Simulation summary

GGA-PBE gives MoAl2B2 (Imm2) (remark: doubtful: the gap is so narrow that the bands may be crossed or inverted) a theoretical direct gap Eg,dir of 0.020 eV.

PBE+D3(BJ) predicts that monoclinic PtHfS4 (P2/m) ([001] axis strained uniaxially by -1.5%) has a theoretical direct gap Eg,dir of 0.894 eV.

HSE06@PBE predicts that a free-standing 2D crystal of Sb4Se3Te3 (under an in-plane biaxial strain of +3%) has a theoretical direct gap Eg,dir of 1.324 eV.

As measured, InP (F-43m) has a band gap of 1.35 eV (300 K). HSE06@PBE predicts that zincblende indium phosphide has a theoretical direct gap Eg,dir of 1.104 eV.

r²SCAN gives monoclinic TiZr2Pb3O9 (Pm) (ε_biax = -1.6% in the (010) plane) a theoretical direct gap Eg,dir of 3.086 eV.

LDA gives Sr3ZrTi2O9 (Cmmm) (-2.25% biaxial strain in the (001) plane) a theoretical direct gap Eg,dir of 2.431 eV.

r²SCAN gives orthorhombic ZnMgF4 (Cmmm) (ε_biax = -1.5% in the (001) plane) a theoretical direct gap Eg,dir of 5.958 eV.

Measurements on unstrained SiC (3C, F-43m) find a smallest direct gap of 6.0 eV (298 K). GGA-PBEsol gives 4H-silicon carbide (ε_biax = +0.5% in the (0001) plane) a theoretical direct gap Eg,dir of 3.249 eV.